ωB97X-D3(BJ) predicts that the gas-phase ligand exchange Pt(CH3)2(cod) + AlCl3 → Pt(CH3)(cod)Cl + Al(CH3)Cl2 (cod: 1,5-cyclooctadiene) has a reacting Pt-C bond length in reactant 1 of 2.06 angstrom, a MBO of the reacting Pt–C bond in reactant 1 of 0.93, a Pt Hirshfeld charge (first reactant) of 0.36 e, a length of the reacting Al–Cl bond in the second reactant of 2.07 angstrom, a Mayer bond order in reactant 2 of the Al–Cl bond involved in the reaction of 1.27 and a q(Al) (Hirshfeld, second reactant) of 0.54 e.
ωB97X-D3(BJ) predicts that gaseous Pt(CO)2(PH3)⁺ (doublet, cation of: dicarbonyl(phosphine)platinum) has a Pt–C distance (center to ligand) of 1.969 angstrom, a R_Pt–P of 2.312 angstrom, a θ(C–Pt–C) of 165 deg and a ∠C–Pt–P of 97 deg.
ωB97X-D3(BJ) gives the TS of the ligand exchange Pt(CH2CHCH2)2(g) + AlCl3(g) → Pt(CH2CHCH2)Cl(g) + Al(CH2CHCH2)Cl2(g) (elementary reaction 1 of 2 in the spin-singlet route) an interatomic distance R(Pt-C) for the bond cleaved during the reaction of 2.15 angstrom, a MBO of the Pt–C bond that breaks in the reaction of 1.17, an interatomic distance R(Al-Cl) for the bond cleaved during the reaction of 2.18 angstrom, a MBO of the Al–Cl bond that breaks in the reaction of 0.92, a Pt-Cl internuclear distance for the bond formed in going from reactants to products of 2.83 angstrom and a Mayer bond order for the platinum–chlorine bond established in the course of the reaction of 0.20.
ωB97X-D3(BJ) gives the transition state of the gas-phase ligand exchange Pt(CH3)2(cod) + AlH3 → PtH(CH3)(cod) + AlH2(CH3) (singlet path, step 1 of 2; cod: 1,5-cyclooctadiene) an interatomic distance R(Pt-C) for the bond cleaved during the reaction of 2.13 angstrom, a MBO of the Pt–C bond that breaks in the reaction of 0.76, an interatomic distance R(Al-H) for the bond cleaved during the reaction of 1.63 angstrom, a MBO of the Al–H bond that breaks in the reaction of 0.76, a Pt-H internuclear distance for the bond formed in going from reactants to products of 2.33 angstrom and a Mayer bond order for the platinum–hydrogen bond established in the course of the reaction of 0.14.
ωB97X-D3(BJ) predicts that the post-reaction complex of the gas-phase protolysis Pt(CH2CHCH2)2 + HCOOH → Pt(CH2CHCH2)(HCOO) + CH3CHCH2 (singlet state) has an interatomic distance R(Pt-C) for the bond cleaved during the reaction of 2.18 angstrom, a MBO of the Pt–C bond that breaks in the reaction of 1.11, an interatomic distance R(H-O) for the bond cleaved during the reaction of 4.81 angstrom, a MBO of the H–O bond that breaks in the reaction of 0.00, a Pt-O internuclear distance for the bond formed in going from reactants to products of 2.09 angstrom and a Mayer bond order for the platinum–oxygen bond established in the course of the reaction of 0.56.
ωB97X-D3(BJ) predicts that an intermediate of the gas-phase silylation Pt(CH3)2(cod) + Si2H6 → Pt(SiH3)(CH3)(cod) + SiH3CH3 (singlet, whose only reacting bonds are the old Pt-C and the new Pt-Si; cod: 1,5-cyclooctadiene) has an interatomic distance R(Pt-C) for the bond cleaved during the reaction of 2.18 angstrom, a MBO of the Pt–C bond that breaks in the reaction of 0.81, a breaking Si–Si bond length of 3.04 angstrom, a Si–Si Mayer bond order (breaking bond) of 0.13, a Pt-Si internuclear distance for the bond formed in going from reactants to products of 2.39 angstrom and a Mayer bond order for the platinum–silicon bond established in the course of the reaction of 0.80.
ωB97X-D3(BJ) gives an intermediate on the gas-phase potential energy surface for Pt(CH2CHCH2)2 + Si2H6 → Pt(CH2CHCH2)(SiH3) + SiH3CH2CHCH2 (singlet, with only the breaking Pt–C and forming Pt–Si bonds present among the reacting bonds) an interatomic distance R(Pt-C) for the bond cleaved during the reaction of 2.16 angstrom, a MBO of the Pt–C bond that breaks in the reaction of 1.48, a breaking Si–Si bond length of 3.04 angstrom, a Si–Si Mayer bond order (breaking bond) of 0.19, a Pt-Si internuclear distance for the bond formed in going from reactants to products of 2.34 angstrom and a Mayer bond order for the platinum–silicon bond established in the course of the reaction of 0.82.
ωB97X-D3(BJ) gives gaseous Pt(CO)2(PF3)⁺ (doublet, cation of: dicarbonyl(trifluorophosphine)platinum) a Pt–C distance (center to ligand) of 1.985 angstrom, a R_Pt–P of 2.255 angstrom, a θ(C–Pt–C) of 164 deg and a ∠C–Pt–P of 98 deg.